Simulation summary

Mo_W–H_ad complex in free-standing monolayer 2H-WSe2
functional: rev-vdW-DF2
most stable charge with Fermi level in mid gap: 0.00 e

an adatom of H on free-standing monolayer phosphorene
functional: rev-vdW-DF2
most stable charge with Fermi level in mid gap: 0.00 e

vacancy of S beside a vacancy of S across the layer in free-standing monolayer 2H-MoS2
functional: rev-vdW-DF2
most stable charge with Fermi level in mid gap: 0.00 e

substitutional Cu on the W site in freestanding 2H-WS2 monolayer
functional: HSE06
most stable charge with Fermi level in mid gap: 0.00 e
highest stable charge: 1 e
lowest stable charge: -1 e